crystal; case; method; remark; result
HI adsorbed on Co(0001); -; RPBE//rev-vdW-DF2; the same calculation in rev-vdW-DF2 missed its lab check; adsorption energy E_ads (negative = bound) 0.06 eV
tBuNH2 adsorbed on amorphous Al2O3 with 7.2 OH per nm²; molecular adsorption, coverage 0.90 nm⁻²; RPBE-D3//r²SCAN+rVV10; "not checked against measurements; one small patch, and a learned potential made the glass; the surface is metastable, as it has a lower form"; adsorption energy (negative if bound) -1.38 eV
adsorbed CH3OH on Ir(111) with preadsorbed F at 11.6 atoms/nm²; periodic surface cell of 1.03 square nanometres; RPBE//rev-vdW-DF2; the same calculation in rev-vdW-DF2 missed its lab check on clean surfaces; "adsorption energy E_ads (negative = bound) -0.95 eV; change in adsorption energy relative to the clean surface (positive = weaker binding) -0.91 eV"
InMe3 adsorbed on β-Si3N4(0001) with 6.0 OH and 6.0 NH per nm²; molecular adsorption, coverage 0.67 nm⁻²; r²SCAN+rVV10; "not checked against measurements; the surface is metastable, as it has a lower form"; adsorption energy (negative if bound) -0.81 eV
SiH3(NMe2) adsorbed on fluorinated bixbyite Y2O3(111), with 3.1 bridging F per nm²; molecular adsorption, coverage 0.52 nm⁻²; ωB97M-V//r²SCAN+rVV10; not checked against measurements; adsorption energy (negative if bound) -1.50 eV
2,2,6,6-tetramethyl-3,5-heptanedione (enol) adsorbed on Si(100)-(2×1), with one Cl on each dimer atom; molecular adsorption, coverage 0.42 nm⁻²; ωB97M-V//r²SCAN+rVV10; not checked against measurements; adsorption energy (negative if bound) -0.62 eV
WCl5 on hydroxylated m-HfO2(-111) (2.3 terminal OH, 2.3 bridging OH, 2.3 H2O per nm²); molecular adsorption, coverage 0.76 nm⁻²; rev-vdW-DF2//r²SCAN+rVV10; "not checked against measurements; a bond of the surface opens"; adsorption energy (negative if bound) -2.70 eV
adsorbed TiCl4 on bare Pd(111); molecular adsorption, coverage 0.95 nm⁻²; r²SCAN+rVV10 in VASP; this method missed its lab check; adsorption energy (negative if bound) -2.21 eV